DFT results

- C₁₀H₈Br₂F₂N₂Pd (space group #2): DFT-HSE06 computed smallest direct gap 3.788 eV
- AsPbRb (space group #186): DFT-r2SCAN hole mass (harmonic mean over directions) 0.415 m_e
- CSiTiW (space group #160): revTPSS density of states within about 0.2 eV of the Fermi level 0.733 states/eV per atom, mean Fermi velocity 3.737 10⁵ m/s
- Co₅Cu₂Ru (space group #71), sheared by +3% between the [001] and [100] axes: LDA (VWN) magnetic moment 0.98 μB per atom
- FeTl12 (space group Im-3): SevenNet-l3i5 (machine-learned potential) formation energy 0.16 eV per atom
- PdSBr (space group C2/m): GW (G0W0 from HSE06) computed smallest direct gap 2.477 eV
- Hg₂SSe₃Zn₂ (space group #156): PET-MAD-S 1.6 (machine-learned potential) volume 25.2 Å³ per atom
- Ni₂PdPt₂Ru (space group #123): HSEsol computed band gap 0.00 eV